Simulation summary

| compound | space group | case | functional | remark | result |
|---|---|---|---|---|---|
| zinc-blende SiGe | F-43m | As on Si's site next to a vacancy of Si, an ordered alloy | HSE | As_Si–v_Si(-2) can rearrange into a lower defect; As_Si–v_Si(-3) can rearrange into a lower defect | triple acceptor level (2−/3−) above Ev 1.00 eV; triple acceptor level (2−/3−) below Ec 0.10 eV |
| monoclinic ZrO₂ | - | nearest-neighbor Al_Zr–C_O pair | r²SCAN | - | triple donor level (3+/2+) above Ev 2.28 eV; double donor level (2+/1+) above Ev 2.55 eV; transition level (1+/3−) above Ev 2.83 eV |